Q: What does r²SCAN give for Na2MgSnSe4 (I-4) (at 1 GPa)?
A: The volume is 28 Å³/atom.

Q: What does r²SCAN give for zincblende AlP (F-43m)?
A: The volume is 21 Å³/atom.

Q: What does r2SCAN+rVV10 give for Zn3STe2 (Imm2)?
A: The volume is 25 Å³/atom.

Q: What does WC give for Sr3Ga4 (Immm)?
A: The volume is 28 Å³/atom.